According to r2SCAN meta-GGA, the zinc-blende silicon carbide(110) surface (hydrogen-terminated film, 6.2 Å thick) (remark: doubtful: it includes the strain energy of another functional's geometry) has a surface formation energy with respect to the bulk and H₂ molecules of -0.047 J m⁻².
According to MACE-MPA-0 (machine-learned potential), CoNi₂Si₆ (P-3m1) has a mean atomic volume of 13.3 A^3/atom.